Simulation summary

When the band of the O-H stretch of OH bonded to Zr (the 2nd highest in wavenumber of 3 such; one mode per cell) at the reacting site before the step Zr-O-H* + Hf(NMe2)4 → Zr-O-Hf(NMe2)3* + HNMe2 (earlier: ZrCl4 binds at O-H and loses Cl as HCl, then H2O replaces the grafted group's Cl with OH, releasing HCl (three times)) on (101)-oriented alpha-cristobalite SiO2 with 4.9 Q3 Si-OH surface sites per nm² (1.6 nm² supercell) is calculated with rev-vdW-DF2 (remark: such values missed their lab check in r2SCAN+rVV10), the harmonic vibrational wavenumber ν̃ is 3717 1/cm.
We ran RPBE on P on Ge's site next to Sn on Ge's site in diamond-cubic Ge (Fd-3m) (at the measured lattice, charge +1, C3v symmetry, local vibrational mode: the 2nd highest of 2) and found that its harmonic vibrational frequency (64-site supercell, single k-point) is 341 1/cm.
When a gain peak (mostly the symmetric B-H stretch of BH2 bonded to two Ge) in the infrared difference spectrum (after less before, reacting groups only, field normal to the surface, 20 cm-1 line width) of the step B2H6(g) → BH3* + BH3(g) (at two bonded surface atoms (bare Ge and bare Ge)) on otherwise H-passivated (110) surface of Si (1.3 nm² supercell) is calculated with r²SCAN+rVV10 (remark: the product may have lower forms), the harmonic vibrational wavenumber ν̃ is 2541 1/cm.
When a phosphorus atom occupying a nitrogen lattice site complexed with a phosphorus atom occupying a nitrogen lattice site in gallium mononitride (charge 0, Cs symmetry, local vibrational mode: the 3rd highest of 4, in a phonon gap) is calculated with PBEsol at r²SCAN's lattice (remark: its lab check passed, but had no case like this), the ω_harm is 465 1/cm.
We ran PBEsol at r²SCAN's lattice on a sulfur atom occupying a phosphorus lattice site complexed with a nitrogen atom occupying a phosphorus lattice site in gallium monophosphide (charge +1, Cs symmetry, local vibrational mode: the 3rd highest of 3) and found that its harmonic vibrational frequency (64-site supercell, single k-point) is 455 1/cm.
When the band of the antisymmetric N-H stretch of NH2 bonded to Si (the lower in wavenumber of 2 such; one mode per cell) at the reacting site after the step N-H* + SiMe3(NMe2) → N-SiMe3* + HNMe2 on NH2/NH-terminated amorphous Si3N4 (4.3 NH2/nm², 4.3 NH/nm²) (1.2 nm² supercell) is calculated with r²SCAN+rVV10 (remark: such values missed their lab check in r2SCAN+rVV10; one small patch, and a learned potential made the glass; the product may have lower forms), the harmonic vibrational wavenumber ν̃ is 3551 1/cm, the 0→1 transition wavenumber (Morse oscillator estimate) is 3393 1/cm and the harmonic vibrational frequency upon H-to-D isotopic substitution is 2614 1/cm.
We ran r²SCAN+rVV10 on the band of the antisymmetric deformation of CH3 bonded to Mo and Si (mixed with the umbrella of CH3 bonded to Mo and Si; the lower in wavenumber of 2 such; one mode per cell) at the reacting site after the step SiMe3(NMe2) → SiMe3* + NMe2* on Mo(110) (clean) (1.1 nm² supercell) (remark: such values missed their lab check in r2SCAN+rVV10; the product may have lower forms) and found that its harmonic vibrational wavenumber ν̃ is 1313 1/cm and its harmonic vibrational frequency upon H-to-D isotopic substitution is 950 1/cm.
When Ga on Sn's site next to N on O's site in rutile SnO2 (P42/mnm) (charge +4, C1 symmetry, local vibrational mode: the 3rd highest of 4 found about its light atoms) is calculated with HSE06 at r²SCAN's lattice (remark: its lab check passed, but had no case like this; may lie within the host's longitudinal optical band), the ω_harm is 842 1/cm.
When hydrogen at an interstitial site complexed with a nitrogen atom occupying a carbon lattice site in 3C-carborundum (F-43m, #216) (3C polytype, charge 0, C2v symmetry, local vibrational mode: the 3rd highest of 4) is calculated with r2SCAN, the ω_harm is 1369 1/cm and the harmonic wavenumber with deuterium substituted for the hydrogen atom of the defect is 1021 1/cm.
When hydrogen at an interstitial site complexed with an arsenic-site vacancy in aluminium arsenide (charge +2, C3v symmetry, local vibrational mode: the highest of 3, mainly a stretch of Al-H) is calculated with RPBE at r²SCAN's lattice, the harmonic vibrational frequency (64-site supercell, single k-point) is 1455 1/cm.
When the band of the antisymmetric Hf-O stretch of OH bonded to two Hf (mixed with the Hf-O stretch of O bonded to two Hf; the lower in wavenumber of 2 such; 2 modes per cell) at the reacting site after the step O-HfCl3* + H2O → O-HfCl2(OH)* + HCl (earlier: HfCl4 binds at O-H and loses Cl as HCl) on a-HfO2 (6.7 OH/nm²) (1.2 nm² supercell) is calculated with rev-vdW-DF2 (remark: such values missed their lab check in r2SCAN+rVV10; one small patch, and a learned potential made the glass; the product may have lower forms; less sure, as it couples to atoms that were held), the intensity-weighted average harmonic wavenumber is 420 1/cm.
When the band of the antisymmetric deformation of CH3 bonded to Ir (mixed with the antisymmetric deformation of CH3 bonded to Pt; 2 modes per cell) at the reacting site after the step Pt(MeCp)Me3 → Pt(MeCp)Me2* + Me* on Ir(111) (clean) (1.0 nm² supercell) is calculated with r²SCAN+rVV10 (remark: such values missed their lab check in r2SCAN+rVV10; other bonds also changed, which the equation doesn't show; the product may have lower forms), the intensity-weighted average harmonic wavenumber is 1418 1/cm and the harmonic vibrational frequency upon H-to-D isotopic substitution is 1033 1/cm.
We ran r2SCAN on Si on As's site next to interstitial H in cubic BAs (F-43m) (charge 0, Cs symmetry, local vibrational mode: the 5th highest of 9, mostly of atoms other than the defect's H and Si) (remark: may lie within the host's longitudinal optical band) and found that its ω_harm is 750 1/cm and its ω_harm (¹¹B → ¹⁰B at one B site 2.00 Å from the defect Si) is 759 1/cm.
When hydrogen at an interstitial site complexed with a calcium atom occupying an aluminum lattice site in aluminium nitride (charge +1, C1 symmetry, local vibrational mode: the 2nd highest of 3, a bend or wag of H across its bond to N) is calculated with r2SCAN, the ω_harm is 1050 1/cm.
We ran rev-vdW-DF2 on the band of the Si-Cl stretch of Cl bonded to Si (mixed with the skeletal bend at Si bonded to Cl, two O and Si; the lower in wavenumber of 2 such; one mode per cell) at the reacting site after the step O-H* + O-Si(SiCl3)Cl2* → (O)2Si(SiCl3)Cl* + HCl (earlier: Si2Cl6 binds at O-H and loses Cl as HCl; SiCl3 = trichlorosilyl) on a-InGaZnO4 (6.9 OH/nm²) (1.2 nm² supercell) (remark: such values missed their lab check in r2SCAN+rVV10; one small patch, and a learned potential made the glass; the product may have lower forms) and found that its harmonic vibrational wavenumber ν̃ is 440 1/cm.
We ran r²SCAN+rVV10 on a loss peak (mostly the antisymmetric C-H stretch of CH3 bonded to C) in the infrared difference spectrum (after less before, reacting groups only, field normal to the surface, 20 cm-1 line width) of the step ZnEt* → Zn* + Et* (earlier: ZnEt2 dissociates at its bond to Et) on Ru(0001) (clean) (1.0 nm² supercell) (remark: such values missed their lab check in r2SCAN+rVV10; the product may have lower forms) and found that its harmonic vibrational wavenumber ν̃ is 3040 1/cm.
When the band of the antisymmetric Mo-Cl stretch of Cl bonded to Mo and Rh (one mode per cell) at the reacting site after the step MoCl5 → MoCl4* + Cl* on bare Rh(111) (1.0 nm² cell) is calculated with PBEsol (remark: such values missed their lab check in r2SCAN+rVV10; the product may have lower forms), the harmonic vibrational wavenumber ν̃ is 318 1/cm.
When the band of the Ru-C stretch of C bonded to O and Ru (mixed with the skeletal bend at C bonded to O and Ru; skeletal bend at Ru bonded to six C and O; one mode per cell) at the reacting site after the step Ru(chd)(CO)3 → Ru(chd)(CO)2* + CO (chd = 1,3-cyclohexadiene) on hydroxylated α-Al2O3(0001) (15.3 bridging OH/nm²) (1.4 nm² supercell) is calculated with rev-vdW-DF2 (remark: such values missed their lab check in r2SCAN+rVV10; the product may have lower forms), the harmonic vibrational wavenumber ν̃ is 496 1/cm.
When a silicon atom occupying a zirconium lattice site complexed with a gallium atom occupying a zirconium lattice site in m-zirconium(IV) oxide (charge -1, C1 symmetry, local vibrational mode: the 3rd highest of 3) is calculated with RPBE at r²SCAN's lattice (remark: its lab check passed, but had no case like this; may lie within the host's longitudinal optical band), the ω_harm is 820 1/cm.
When a tantalum atom occupying a tungsten lattice site complexed with a nitrogen atom occupying a selenium lattice site in 2H-tungsten(IV) selenide (2H polytype, at the measured lattice, charge 0, Cs symmetry, local vibrational mode: the 3rd highest of 4) is calculated with r2SCAN, the ω_harm is 559 1/cm and the harmonic frequency ω with nitrogen-15 substituted for the defect's nitrogen-14 atom is 541 1/cm.
When the band of the C-C stretch of CH bonded to two C and Ru (mixed with the bend of CH bonded to two C and Ru; the higher in wavenumber of 2 such; 2 modes per cell) at the reacting site after the step RuCp2 → Ru(C5H5)* + C5H5* on W(110) (clean) (1.1 nm² supercell) is calculated with r²SCAN+rVV10 (remark: such values missed their lab check in r2SCAN+rVV10; the product may have lower forms), the intensity-weighted average harmonic wavenumber is 1370 1/cm and the harmonic vibrational frequency upon H-to-D isotopic substitution is 1334 1/cm.
We ran r2SCAN on a nitrogen atom occupying an oxygen lattice site complexed with a magnesium atom occupying a scandium lattice site in cubic scandium sesquioxide (charge +1, C1 symmetry, local vibrational mode: the only one, mainly a stretch of O-N) (remark: its lab check passed, but had no case like this) and found that its ω_harm is 983 1/cm, its harmonic frequency ω with nitrogen-15 substituted for the defect's nitrogen-14 atom is 965 1/cm and its ω_harm (¹⁶O→¹⁸O, one O at 1.41 Å from defect N) is 959 1/cm.
When an aluminum atom occupying a lanthanum lattice site in hexagonal lanthanum sesquioxide (charge -1, Cs but nearly C3v symmetry, local vibrational mode: the 3rd highest of 4, mostly of atoms other than the defect's Al) is calculated with RPBE at r²SCAN's lattice (remark: its lab check passed, but had no case like this), the ω_harm is 644 1/cm.